hexagonal SrAuP (P63/mmc) | HSE06 with spin-orbit coupling | energy distance of the closest Weyl or Dirac node from EF (HSE06): 0.09 eV | Weyl node separation (nodes closest to EF, HSE06): 0.00 Å⁻¹ | minimum bandgap over a sphere centred on the nearest Weyl or Dirac node, calculated with HSE06: 0.036 eV | log10 conduction-band electron density (cm⁻³, HSE06, T = 300 K): 18.6